DFT results

SevenNet-l3i5 (machine-learned potential) gives B-site N (NB) in AlB2-type PuB₂ (substitution level 1/24) (remark: not the ground state) a substitution energy of -0.3 eV.

vdW-DF2 predicts that a neutral Pd vacancy (VPd) (site 1 of 5) in PtPd₁₂Sn₃ in P4/mmm (32-atom supercell, referenced to the pure elements) (remark: doubtful: it includes the strain energy of another functional's geometry) has a formation energy of -0.1 eV.

vdW-DF gives a neutral native Te interstitial (Teᵢ) in HfZrTa₂Te₈ in P3̄m1 (36-atom supercell, referenced to the pure elements) (remark: doubtful: it includes the strain energy of another functional's geometry) a formation energy of 3.0 eV.

PET-OMat-S (machine-learned potential) predicts that a neutral Sc vacancy (VSc) in Sr₂Sc₂Bi₂S in I4/mmm (35-atom supercell, referenced to the pure elements) has a formation energy of 0.0 eV.

DFT (PBEsol) gives a CoCu₅Al(112̄0) slab in R3m (3.8 Å thick film) a work function of 4.6 eV.

DFT (r2SCAN) predicts that the (100) surface of Y4SiSe3 in I4/mmm (14.3 Å film) has a work function of 2.8 eV.

DFT (r2SCAN) gives a (10-10) film of La3Bi2Se (about 12 Å thick (on the ordered crystal's own axes), with Sb for the outermost Bi) a calculated band gap of 0.0 eV.

rMS-RPBEl gives Co substituting for Cr in WCr4Al in F-43m (1 in 16) a density of states within about 0.4 eV of the Fermi level of 0.773 states/eV per atom.